Simulation summary

Formula & Symmetry & Functional & Result \\
\hline
Sr2PbP2O8 & R3m & HSE06 & computed Eg (direct) 5.95 eV \\
Co3Cr3SiAs2 & P-62m & PBE & density 7.47 g/cm3; energy relative to competing phases 19 meV/atom; E_coh per atom 4.47 eV atom⁻¹; DOS(EF) 0.58 per eV per atom \\